Computed values

thorium nitride bromide (ThNBr) (P4/nmm, #129) | HSE06+D3 | ΔH_f -2.2 eV atom⁻¹
Pt3AuBi8 (R-3), (10-11) surface | RPBE | RPBE energy barrier for dissociative chemisorption of H₂O(g) 1.18 eV | RPBE dissociative adsorption energy of H₂O (adjacent fragments) 0.75 eV | RPBE transition-state energy for H₂O dissociation 1.18 eV
RbKGe₂O₃ (R3̄m, #166) | r2SCAN meta-GGA | computed band gap E_g 1.7 eV
Y₂CrO₆ (I4̄2m, #121) | r2SCAN meta-GGA | V/N 14 A^3/atom
Nb₃P₄S₃ (Im3̄m, #229), (111) face | r2SCAN meta-GGA | surface energy per unit area 0.7 J/m^2
MgTiO₂ (P6₃/mmc, #194) | HSE06 hybrid DFT | computed minimum direct energy gap 2.24 eV
TbIrSn (P6̄2m, #189) | r2SCAN meta-GGA (remark: 4f moments left out) | net spin moment 0.0 μB per atom
OsTeS (P2₁3, #198) | r2SCAN+rVV10 | mass density 10.56 g cm⁻³ | energy relative to competing phases 82 meV/atom | cohesive energy (E_coh) 4.98 eV atom⁻¹
O-doped CuI (10^16 cm⁻³) grown at 350 °C with an anion share of 0.69 | VASP (PBEsol with hybrid band edges) | log₁₀ of the free-hole density n_h in cm⁻³ 19.05 | acceptor energy level 0.391 eV | log10 of the compensating charge density in cm⁻³ 18.18 | log₁₀ of the solute saturation concentration in cm⁻³ 19.49 | supersaturation of the dopant -0.551 eV
ThIr (Pm3̄m, #221) | DFT (PBE) | computed band gap E_g 0.0 eV [expt.: ThIr (CrB type, oC8, Cmcm): band gap = 0 eV (a metal, no gap)]
Gd2Ir6C (Fm-3m) | r2SCAN meta-GGA (remark: the magnetic order is undecided) | max. atomic moment 7.00 μ_B | spontaneous magnetization 0.00 T | absolute DOS spin polarization at E_F 0.0 % | ferromagnetic stabilization energy relative to the lowest competing magnetic order -4 meV per magnetic atom
CsIr₂Pt₂Ga₄ (P4/mmm, #123) | r2SCAN+rVV10 | mass density 11.00 g cm⁻³ | energy relative to competing phases 174 meV/atom | cohesive energy (E_coh) 4.81 eV atom⁻¹ | density of states at the Fermi level 0.18 per eV per atom
Ca–P pair defect (host: Ga₁₈In₁₈N₃₆, thickness: 4 nm) | VASP (PBE+U) | E_t − E_v 0.7681 eV | log₁₀ τ_SRH -8.22 s | internal quantum efficiency under 1000 A/cm² injection 29.7 %
IrZn (Pm3̄m, #221), (310) face | r2SCAN meta-GGA | surface energy per unit area 2.1 J/m^2
TiNi₂P₂ (P3̄m1, #164) | r2SCAN meta-GGA | V/N 13 A^3/atom
Cs₂YbI₂Cl₂ (I4/mmm, #139), (110) face | r2SCAN+rVV10 | surface energy per unit area 0.4 J/m^2
Ti₂Ge₂SbS (P4/nmm, #129) | r2SCAN meta-GGA | ΔH_f -0.7 eV atom⁻¹
KAu₅ (P6/mmm, #191) | DFT (PBE) | ΔH_f -0.2 eV atom⁻¹
lanthanum aluminum germanide (LaAlGe) (I4₁md, #109), (110) face | DFT (PBE) | work function 3.5 eV
LiSi2N3 (Cmc21), (110) surface | r2SCAN meta-GGA | surface energy per unit area 1.9 J/m^2
RbLi2Bi (Pmmn) | HSE06+D3 | net spin moment 0.0 μB per atom
Cu(NH₃)Cl (I2₁3, #199) | r2SCAN+rVV10 (on a learned potential's structures, which DFT didn't relax again where its forces were small, with any size correction from that potential's own relaxations) | 3D percolation barrier for vacancy-mediated Cu migration 0.39 eV
Re₂Pd₂Ag (P3̄m1, #164) | r2SCAN meta-GGA | mass density 15.16 g cm⁻³ | energy relative to competing phases 43 meV/atom | cohesive energy (E_coh) 5.25 eV atom⁻¹ | density of states at the Fermi level 0.83 per eV per atom
CoBrCl (Pmm2, #25) | r2SCAN+rVV10 | mass density 3.80 g cm⁻³ | energy relative to competing phases 48 meV/atom | cohesive energy (E_coh) 3.40 eV atom⁻¹